Simulation summary

Pb6C5 (C2/m); GGA-PBEsol; ρ_calc 11.19 g/cm3; average nearest-neighbor distance 2.453 Å; cell parameter a 6.205 Å; unit cell dimension b 10.70 Å; c-axis lattice parameter 6.190 Å; β angle of the conventional unit cell 109.7 deg
SnSiGe2 (R3m, no. 160), ε_biax = +2% in the (0001) plane; GFN1-xTB (tight binding); strain energy 7.332 meV per atom; mean in-plane normal stress in the tension-positive convention 2.224 GPa
Ag2Co3 (R-3m, no. 166); MACE-MPA-0 (machine-learned potential); volume per atom 14 Å³/atom
MgHgSe2 (R3m, no. 160); HSE06@PBE; calculated minimum direct band gap 0.959 eV
HfTiVN3 (P-3m1, no. 164), ordering with P-3m1 symmetry, 33% of pairs unlike; WC (remark: doubtful: it includes the strain energy of another functional's geometry); energy relative to the P3m1 ordering 1.015 meV per atom
NaLaHf2O6 (P4/mmm, no. 123); GGA-PBE; volume per atom 14 Å³/atom
wurtzite SiGe (P63mc), -2.25% uniaxial strain along [1-100]; PW91; lowest zone-centre optic mode frequency (negative when imaginary) 69.45 cm⁻¹
Si3GeN4SeO (P1, no. 1), ε_biax = -1.5% in the (100) plane; r²SCAN; electron band mass 0.69 m0
CsMgI3 (P63/mmc, no. 194); DFT-LDA; electron band mass 0.56 m0
PtPdSi2 (Pmn21), +2% biaxial strain in the (010) plane; GGA-PBEsol; volume per atom 15 Å³/atom
Li8SiGeO8 (Amm2); GGA-PBEsol; cell parameter a 5.962 Å; unit cell dimension b 7.668 Å; c-axis lattice parameter 7.309 Å; ρ_calc 2.825 g/cm3; average nearest-neighbor distance 1.808 Å; min. Si–1NN distance 1.650 Å
Al8As7Sb (Pm, no. 6), under uniaxial strain of +2.4% in the [010] direction, other dimensions fixed; GGA-PBEsol; hole effective mass (harmonic mean over directions) 0.278 m0; strain energy 5.006 meV per atom; σ_uniaxial (tensile > 0) 2.809 GPa
InLi3Se2 (Cmme); PBE+D3; calculated band gap Eg 0.0 eV
Ag2CuIn3Sn2 (Pm, no. 6); PET-OMAD-S (machine-learned potential); E_f 0.0 eV atom⁻¹
GeSi7 (R3, no. 146); GFN1-xTB (tight binding); volume per atom 20 Å³/atom
LiVF3 (R-3, no. 148), ε_biax = -4.5% in the (0001) plane; GGA-PBEsol; cell parameter a 4.605 Å; c-axis lattice parameter 15.58 Å; ρ_calc 4.000 g/cm3; average nearest-neighbor distance 1.910 Å; min. Li–1NN distance 1.878 Å; maximum first-shell Li–neighbour separation r_max 2.067 Å